| crystal | space group | case | method | WF [eV] |
|---|---|---|---|---|
| Pd4Si | - | (101)-oriented film, thickness ≈ 9 Å | HSEsol | 4.9 |
| zircon-type CrNdO4 | - | (110) surface, film 5.1 angstroms in thickness | SOGGA | 4.4 |
| AlPd2Pt | I4/mcm | (101) surface, film 6.7 angstroms in thickness | HSE06 | 5.0 |
| Zn3Ni2Pd2 | R-3m | (10-11) surface, film 7.0 angstroms in thickness | HSE06 | 4.1 |